{"compound": "BaRh2GaAs", "space_group": "I4mm", "system": "-1% biaxial strain in the (100) plane", "method": "DFT-PBEsol", "computed band-gap energy [eV]": 0.0}
{"compound": "SnMgSe2", "space_group": "P63mc", "method": "r²SCAN+rVV10", "computed band-gap energy [eV]": 1.1}
{"compound": "Cd2Ga2O5", "space_group": "R3m", "method": "TASK", "computed band-gap energy [eV]": 1.2}
{"compound": "InSnS3", "space_group": "P-31m", "method": "evGW@r²SCAN", "computed band-gap energy [eV]": 1.4}
{"compound": "MgLi5", "space_group": "P-62m", "method": "DFT-HSE06", "computed band-gap energy [eV]": 0.0}
{"compound": "MgCu2GeTe4", "space_group": "I-42m", "system": "(001)-plane biaxial strain: +4.5%, cell clamped out of plane", "method": "DFT-HSE06", "computed band-gap energy [eV]": 0.7}
{"compound": "RbPbTlBr6", "space_group": "P312", "system": "(11-20)-plane biaxial strain: +1.5%, cell clamped out of plane", "method": "GW (G0W0 from r²SCAN)", "computed band-gap energy [eV]": 3.4}
{"compound": "In2BiSbSe4Te2", "space_group": "Cm", "method": "HSE06+D3(BJ)", "computed band-gap energy [eV]": 0.4}